Computed values

Calculations on the process e⁻ + CH2FCHF → CH2F⁻ + CHF (DEA, gas phase) (parent molecule: 1,2-difluoroethyl radical) with ωB97M-V//ωB97X-D3(BJ) (remark: not checked against measurements) yield a thermochemical threshold energy at 0 K of 3.52 eV. Calculations on the gas-phase reaction Ni(allyl)(hfac) → Ni(allyl) + hfac (hfac: hexafluoroacetylacetonato) with PBE0-D3(BJ) yield a Ni-O distance to the leaving ligand in the reactant of 1.874 Å, a total Wiberg-Mayer bond order to the leaving ligand of 0.59, a Bader charge on the leaving ligand in the reactant of -0.72 e and an electronic dissociation energy to unrelaxed fragments of 536 kJ/mol. With r2SCAN+rVV10, we obtain for a surface O atom (bonded to 2 H; accepting 2 H bonds from O, donating an H bond to O; 0.5 Å above the adsorbate-free surface's top heavy atom) beside reacted MeCHO (bonded to the surface, from which H2O came loose) on amorphous Al2O3 with 7.2 OH per nm² (coverage 0.90 per nm²) (remark: one small patch, and a learned potential made the glass; the surface is metastable, as it has a lower form; other products may be lower) a shortest bond length O-H of 0.96 Å, a longest bond length O-H of 1.00 Å, a shortest hydrogen-bond length from H to its acceptor (accepted from O) of 1.77 Å and a hydrogen-bond length from H to its acceptor (donated to O) of 1.66 Å. Calculations on the reaction [C11H19O2]* + HfCl4 → Cl* + [C11H19O2]HfCl3 at a full inhibitor layer of 2,2,6,6-tetramethyl-3,5-heptanedione (enol) (bound by Hthd + OH* → C11H19O2* + H2O; 1.4 per nm²) on amorphous SiO2 with 4.1 OH/nm² (1.45 nm² supercell, gas pressure 10 Pa) with transition-state theory on optB88-vdW//r2SCAN+rVV10 (remark: not checked against measurements; an unconfirmed saddle; one patch of a glass that a learned potential made; the reference layer relaxed to a lower form; the slab has a lower form; with estimated vibrations) yield a log10 of the net rate per site in s⁻¹, ignoring competing reactions (150 °C) of -15.8, a log10 of the net rate per site in s⁻¹, ignoring competing reactions (250 °C) of -13.0 and a log10 of the net rate per site in s⁻¹, ignoring competing reactions (350 °C) of -11.1. With ωB97X-D3(BJ), we obtain for gaseous SnH(OMe)2⁻ (singlet, anion of: hydridodimethoxotin) a Sn-H distance (center to ligand) of 1.826 Å, a Sn-O distance (center to ligand) of 2.063 Å, a smallest H-Sn-O angle of 91 degrees, a largest H-Sn-O angle of 92 degrees and a O-Sn-O angle of 99 degrees. With DFT-LDA, we obtain for a parallel bilayer of GaSe midway between AbbA BccB and AbbA CaaC stacking (sites lettered from the bottom, anions in capitals, in an applied vertical field D/ε0, positive upward, atoms held fixed) (remark: not checked against measurements) an energy relative to AbbA BccB stacking at -2 V/nm of 14.98 meV per unit cell, an energy relative to AbbA BccB stacking at -1 V/nm of 14.82 meV per unit cell, an energy relative to AbbA BccB stacking at -0.4 V/nm of 14.71 meV per unit cell, an energy relative to AbbA BccB stacking at 0 V/nm of 14.63 meV per unit cell, an energy relative to AbbA BccB stacking at 0.4 V/nm of 14.54 meV per unit cell and an energy relative to AbbA BccB stacking at 1 V/nm of 14.41 meV per unit cell. With r2SCAN+rVV10//rev-vdW-DF2, we obtain for AlH(CH3)2* + CuCl* → AlH(CH3)2Cl* + Cu* on θ-CuAl2(001) (Al termination) (remark: the same calculation in rev-vdW-DF2 missed its lab check; no saddle, as the path falls straight to the products) an energy of the proposed path's top above the separately adsorbed reactants of 0.12 eV. Calculations on a Ge vacancy near the pseudomorphic Si0.75Ge0.25/Si(001) interface (depth 2.1 Å in Si0.75Ge0.25 from interface 1, 4 Si nearest neighbours) with HSE06 hybrid DFT (remark: one site in one model) yield a net spin moment (charge state -1) of 1 μB, a shortest distance across the vacancy, Si-Si (charge state -1) of 2.77 Å and a largest Hirshfeld spin of one atom, on Si (charge state -1) of 0.43 μB. Calculations on Zn on Ga's site in InGaZnO4 (space group P2/m) (Ga and Zn ordered in rows, charge +1, spin 1, about Cs symmetry, nucleus: Zn with 5 O at 1.93 to 2.18 Å, part of the defect, 2.07 Å from the atom with the most spin) with HSE06 hybrid DFT (remark: the isotropic part lacks core polarization) yield a principal ⁶⁷Zn hyperfine value (smallest in size) of -12.2 MHz, a principal ⁶⁷Zn hyperfine value (middle in size) of -13.6 MHz and a principal ⁶⁷Zn hyperfine value (largest in size) of -13.7 MHz. Calculations on a C atom (in CO; bonded to O, and to 3 Mo of the surface) of the adsorbed product of the step Mo(CO)6 → Mo(CO)5* + CO* on bare Mo(110) (coverage 0.89 per nm²) with r2SCAN ΔSCF on r2SCAN+rVV10 geometries (remark: not checked against measurements; the product may have lower forms) yield a core-level C 1s binding-energy shift (relative to C bonded to O and Mo in gaseous hexacarbonylmolybdenum, after adding the adsorbate-free surface's work function) of -4.28 eV, an initial-state part of the C 1s shift (relative to C bonded to O and Mo in gaseous hexacarbonylmolybdenum, after adding the adsorbate-free surface's work function) of -0.83 eV and a final-state (screening) part of the C 1s shift (relative to C bonded to O and Mo in gaseous hexacarbonylmolybdenum, after adding the adsorbate-free surface's work function) of -3.45 eV. With ωB97X-V, we obtain for the gas-phase reaction Ru(C2H5)Cp(CO)2 + Si(NH2)4 → Ru(NHSi(NH2)3)(C2H5)(CO)2 + CpH (second reactant: a molecular model of an amino group; surface modeled: silicon nitride) (remark: the new group bends back onto the metal, which a surface may not allow) a Ru-N distance (new bond in the first product) of 2.02 Å, a Ru-N Mayer bond order (new bond in the first product) of 0.63 and a Hirshfeld charge on the Ru in the first product of 0.37 e. Calculations on gaseous P(OH)3 (name: trihydroxyphosphine) with ωB97M-V//ωB97X-D3(BJ) yield a P 3p share of the extra electron's orbital in the fragmented anion of 68 %, a O 2p share of the extra electron's orbital in the fragmented anion of 26 %, a share of the extra electron's orbital in the fragmented anion that lies outside the free atoms' occupied shells of 6 % and a root-mean-square radius of the extra electron's orbital in the fragmented anion of 1.8 Å. Calculations on an O atom (bonded to 3 Al at 1.72 to 1.85 Å; 4.4 Å from the defect's centre; 5.1 Å into the amorphous Al2O3 from the interface at the Ga face (0001) of GaN) at an O vacancy (charge +2; 3.6 Å into the amorphous Al2O3 from the interface at the Ga face (0001) of GaN) in a stack of (0001) GaN capped with Al2O3 with HSE06 ΔSCF (remark: atoms' shifts narrowly missed their lab check; one small model of the interface; the glass has partly ordered; includes a wider rearrangement of the stack) yield a core-level O 1s binding-energy shift (relative to the mean line inside the amorphous Al2O3 without the defect) of 0.14 eV. Calculations on an isolated pair of neutral Si and Tc atoms (lowest electronic state found, positive if the Tc end is positive) with scalar-relativistic r2SCAN yield a dipole moment (0.2 Å apart) of 0.81 D, a dipole moment (0.25 Å apart) of -0.11 D, a dipole moment (0.3 Å apart) of -0.89 D, a dipole moment (0.35 Å apart) of -1.56 D, a dipole moment (0.4 Å apart) of -1.22 D and a dipole moment (0.45 Å apart) of 0.64 D. With ωB97M-V/SMD//B3LYP-D4, we obtain for the formation of GeFCl(OH)2 and Ge(OH)4 from HCl and Ge(OH)3(OGeF(OH)2) in an aqueous medium (pure water as a continuum only, non-dissociated solutes at 1 mol/L) (remark: checked against only a few measurements) a Gibbs energy of reaction at 25 °C of -29.1 kJ/mol and an electronic energy of reaction of -23.9 kJ/mol. With ωB97M-V//PBE0-D3(BJ) in PySCF, we obtain for the gas-phase reaction Mg(SiH3)Cl → MgCl + SiH3 (remark: not checked against measurements) a bond dissociation enthalpy at 298 K of 255.7 kJ/mol. Calculations on the gas-phase reaction Si(NSi2H6)(OMe)3 → Si(OMe)3 + NSi2H6 (NSi2H6: disilylamido) with CCSD(T)//PBE0-D3(BJ) (remark: not checked against measurements) yield a bond dissociation enthalpy at 298 K of 521.9 kJ/mol. With harmonic transition-state theory on r2SCAN+rVV10//rev-vdW-DF2, we obtain for breakdown of CH2NH already adsorbed on Al/Co-terminated CoAl(110) into CH2* and NH* (remark: the same calculation in rev-vdW-DF2 missed its lab check on barriers; the slab's lower magnetic state isn't used) a log10 of the forward rate constant in s⁻¹ (200 °C) of 1.8, a log10 of the forward rate constant in s⁻¹ (300 °C) of 3.8, a log10 of the forward rate constant in s⁻¹ (400 °C) of 5.3, a log10 of the backward rate constant in s⁻¹ (300 °C, per site at unit coverages) of 0.7 and a log10 of the reaction probability per collision from the gas (300 °C) of 0.0. Calculations on the (110) surface of NiSi2 (fluorite structure, unreconstructed, terrace ending in a whole Si-Ni-Si layer, vicinal to (111), lowest-energy edge termination in PBEsol at midway chemical potentials, whose least coordinated atom is Ni with 6 neighbours, stoichiometric) with r2SCAN+rVV10 on rescaled PBEsol geometries (remark: not checked against measurements) yield a surface energy of 1.43 J/m². With PBE0-D3(BJ)//ωB97X-D3(BJ), we obtain for the gas-phase dissociative ionization e⁻ + MgCp(NHMe) → MgCp + NHMe⁺ (rearranged) + 2 e⁻ (remark: not checked against measurements) a thermochemical threshold energy at 0 K of 9.03 eV. Calculations on the reaction chain-C6* → 2 CCC* on Si-terminated IrSi(011) (axes b < a < c) (chain-C6: a chain of bare carbon atoms) with optB88-vdW//rev-vdW-DF2 (remark: the same calculation in rev-vdW-DF2 missed its lab check) yield an activation barrier from the adsorbed reactant of 1.51 eV. Calculations on the surface reaction SiH3I_ads → SiH2I_ads + H_ads on Ti5Si3(0001), Si/Ti termination with rev-vdW-DF2 (remark: the program warned about an electronic state; the barrier may be too low, as DFT didn't follow the whole path; it probably has a faster way to split) yield a Si-H distance in the transition state (breaking bond) of 2.11 Å, a magnitude of the transition state's imaginary frequency (rigid slab) of 325 cm-1, a net Bader charge on the adsorbate in the transition state of -1.20 e and a zero-point correction to the forward barrier of -0.09 eV. With transition-state theory on r2SCAN+rVV10, we obtain for one HCl molecule in bridged organosilica glass (SiCOH) with 25% CH2 and 75% O bridges (simulated as Si32C16O48H32) (at one supercell's bottleneck, ringed by 9 Si, 3 C and 6 O atoms and centred 0.81 Å from the nearest atom of the empty host, with a closest H–O contact of 1.61 Å) (remark: not checked against measurements; the glass is a bond-switching model; may hold only below about 10^4 Pa; the top is approximate, as no saddle converged; uncertain by an order of magnitude or more; a real film may be far more permeable) a log10 of the permeability in mol/(m s Pa) (that cell's, dilute gas, 25 °C) of -34.3. Calculations on the gas-phase reaction SiCl2(CH3)2 → SiCl(CH2)(CH3) + HCl with ωB97M-V//PBE0-D3(BJ) (remark: this method missed its lab check on main-group barriers; the saddle lies below the separated products) yield an activation enthalpy at 298 K (one step) of 325.4 kJ/mol.